B2GP-PLYP-D3(BJ)//ωB97X-D3(BJ) predicts that the gas-phase dissociative ionization e⁻ + ZrCl3(NMe2) → ZrCl2(NMe2) + Cl⁺ + 2 e⁻ (remark: not checked against measurements) has a thermochemical threshold energy at 0 K of 17.94 eV.
r2SCAN-D4//ωB97X-D3(BJ) gives the gas-phase reaction e + C6F12O → CF3CFC(O)CF(CF3)2 + F⁺ + 2e (parent molecule: perfluoro(2-methyl-3-pentanone)) a thermochemical threshold energy at 0 K of 21.84 eV.
B2GP-PLYP-D3(BJ)//ωB97X-D3(BJ) gives the gas-phase dissociative ionization e⁻ + (SiMe2OMe)2O → (CH3)2SiOSi(CH3)2OCH3 + OCH3⁺ (rearranged) + 2 e⁻ (parent molecule: 1,3-dimethoxytetramethyldisiloxane) (remark: not checked against measurements) a thermochemical threshold energy at 0 K of 12.38 eV.
r2SCAN-D4//ωB97X-D3(BJ) predicts that the gas-phase dissociative ionization e⁻ + GaMe(CF3) → Ga(CF3) + CH3⁺ + 2 e⁻ (remark: not checked against measurements) has a thermochemical threshold energy at 0 K of 11.52 eV.
B2GP-PLYP-D3(BJ)//ωB97X-D3(BJ) gives the gas-phase dissociative electron attachment e⁻ + AuMe(N2) → AuMe⁻ + N2 (remark: not checked against measurements) a thermochemical threshold energy at 0 K of 0.08 eV.
r2SCAN-D4//ωB97X-D3(BJ) gives the reaction Ni(CO)4(g) + e⁻ → Ni(CO)3⁻(g) + CO⁺(g) + e⁻ (remark: not checked against measurements) a thermochemical threshold energy at 0 K of 13.75 eV.
CCSD(T)//ωB97X-D3(BJ) predicts that H⁻ formation from gaseous CH2FCHF2 by electron-induced ion-pair dissociation, leaving CH2FCF2⁺ (parent molecule: 1,1,2-trifluoroethane) (remark: not checked against measurements) has a thermochemical threshold energy at 0 K of 11.93 eV.
B2GP-PLYP-D3(BJ)//ωB97X-D3(BJ) gives the gas-phase reaction e + HNO3 → HONO + O⁺ + 2e (parent molecule: nitric acid) (remark: this method's mean absolute error is over its lab check's limit) a thermochemical threshold energy at 0 K of 16.75 eV.
B2GP-PLYP-D3(BJ)//ωB97X-D3(BJ) gives the gas-phase ion-pair formation e⁻ + Hf(MeCp)2(OMe) → Hf(MeCp)2⁺ + OCH3⁻ + e⁻ (remark: not checked against measurements) a thermochemical threshold energy at 0 K of 8.82 eV.
CCSD(T)//ωB97X-D3(BJ) gives e + ZrCl2 → Cl + ZrCl+ + 2e (dissociative ionization, gas phase) (remark: not checked against measurements) a thermochemical threshold energy at 0 K of 11.92 eV.
CCSD(T)//ωB97X-D3(BJ) gives the gas-phase reaction e + SFBr → SF + Br⁺ + 2e (remark: not checked against measurements) a thermochemical threshold energy at 0 K of 13.91 eV.
CCSD(T)//ωB97X-D3(BJ) predicts that the gas-phase DEA reaction IrCl3(NH2) + e⁻ → IrCl2(NH2) + Cl⁻ (remark: not checked against measurements) has a thermochemical threshold energy at 0 K of -1.20 eV.